We ran HISS on F on O's site in amorphous InGaZnO4 (cooled at 3 K/ps) (at an O site originally bonded to Zn at 2.02 Å, In at 2.07 Å, Zn at 2.10 Å, In at 2.12 Å) (remark: a learned potential made the glass; not checked against measurements; one site in one model; the ion has left its site, so it's more like an interstitial near a neutral vacancy) and found that its (+/−) defect level below the bottom of the conduction band is -0.44 eV.